| Crystal | Symmetry | Case | Theory | Remark | Result |
|---|---|---|---|---|---|
| LiNiMnO4 (lithium nickel manganese oxide) | Imma | temperature: 300 | Boltzmann equation in the hybrid HSE06 | - | mean frequency-normalised phonon linewidth at room temperature from HSE06 Boltzmann transport 0.68 %; relative weight of the Wigner coherence term in κ_lat at room temperature (BTE with the HSE06 hybrid functional) 1.62 % |
| In2Ge2O7 (indium germanate) | Fd-3m | - | Boltzmann equation in the hybrid HSE06 | - | mean frequency-normalised phonon linewidth at room temperature from HSE06 Boltzmann transport 8.10 % |
| La2ZnO4 | P42/ncm | temperature: 300, grain: 20 | Boltzmann equation in the hybrid HSE06 | - | mean frequency-normalised phonon linewidth at room temperature from HSE06 Boltzmann transport 24.09 % |
| Gd3CuO6 (gadolinium copper oxide) | P-1 | temperature: 300 | Boltzmann equation in the hybrid HSE06 | - | mean frequency-normalised phonon linewidth at room temperature from HSE06 Boltzmann transport 2.70 %; relative weight of the Wigner coherence term in κ_lat at room temperature (BTE with the HSE06 hybrid functional) 14.00 % |
| HgCu2GeTe3S | Cm | temperature: 300 | Boltzmann equation in the hybrid HSE06 | - | mean frequency-normalised phonon linewidth at room temperature from HSE06 Boltzmann transport 3.11 %; relative weight of the Wigner coherence term in κ_lat at room temperature (BTE with the HSE06 hybrid functional) 5.12 % |
| MnSr2SbO6 | I4/m | temperature: 300 | Boltzmann equation in the hybrid HSE06 | - | mean frequency-normalised phonon linewidth at room temperature from HSE06 Boltzmann transport 3.33 %; relative weight of the Wigner coherence term in κ_lat at room temperature (BTE with the HSE06 hybrid functional) 11.02 % |
| ZrVO4 | P2/c | temperature: 300 | Boltzmann equation in the hybrid HSE06 | - | mean frequency-normalised phonon linewidth at room temperature from HSE06 Boltzmann transport 1.90 %; relative weight of the Wigner coherence term in κ_lat at room temperature (BTE with the HSE06 hybrid functional) 6.33 % |
| Y2FeCrO6 (yttrium iron chromium oxide) | P2_1/c | temperature: 300 | Boltzmann equation in the hybrid HSE06 | - | mean frequency-normalised phonon linewidth at room temperature from HSE06 Boltzmann transport 2.01 %; relative weight of the Wigner coherence term in κ_lat at room temperature (BTE with the HSE06 hybrid functional) 7.95 % |
| VO2(M1) | P21/c | temperature: 300 | Boltzmann equation in the hybrid HSE06 | - | mean frequency-normalised phonon linewidth at room temperature from HSE06 Boltzmann transport 3.33 %; relative weight of the Wigner coherence term in κ_lat at room temperature (BTE with the HSE06 hybrid functional) 13.76 % |
| V3Li4OF11 | P1 | - | Boltzmann equation in the hybrid HSE06 | - | mean frequency-normalised phonon linewidth at room temperature from HSE06 Boltzmann transport 8.94 % |
| Bi2NiMnO6 (bismuth nickel manganese oxide) | C2/c | temperature: 300 | Boltzmann equation in the hybrid HSE06 | - | mean frequency-normalised phonon linewidth at room temperature from HSE06 Boltzmann transport 3.47 %; relative weight of the Wigner coherence term in κ_lat at room temperature (BTE with the HSE06 hybrid functional) 20.47 % |
| PdVO3 (palladium vanadium oxide) | P-1 | temperature: 300 | Boltzmann equation in the hybrid HSE06 | - | mean frequency-normalised phonon linewidth at room temperature from HSE06 Boltzmann transport 2.66 %; relative weight of the Wigner coherence term in κ_lat at room temperature (BTE with the HSE06 hybrid functional) 4.04 % |
| CsMgVF6 | Imma | temperature: 300 | Boltzmann equation in the hybrid HSE06 | - | mean frequency-normalised phonon linewidth at room temperature from HSE06 Boltzmann transport 4.04 %; relative weight of the Wigner coherence term in κ_lat at room temperature (BTE with the HSE06 hybrid functional) 31.28 % |
| Ag2Cr2O7 (silver dichromate) | P-1 | - | Boltzmann equation in the hybrid HSE06 | relaxed again to an a axis 26% longer than its try's | mean frequency-normalised phonon linewidth at room temperature from HSE06 Boltzmann transport 30.82 % |
| SnSb2Te4 | R-3m | temperature: 300 | Boltzmann equation in the hybrid HSE06+D3 | - | mean frequency-normalised phonon linewidth at room temperature from HSE06 Boltzmann transport 2.61 %; relative weight of the Wigner coherence term in κ_lat at room temperature (BTE with the HSE06 hybrid functional) 12.73 % |
| Li2Ga7 | Cm | - | Boltzmann equation in the hybrid HSE06 | - | mean frequency-normalised phonon linewidth at room temperature from HSE06 Boltzmann transport 15.67 % |